When Ra3SrBi2O9 [P-3m1] is calculated with r2SCAN, the calculated min. direct gap is 0.59 eV and the calculated Eg (with SOC) is 0.47 eV.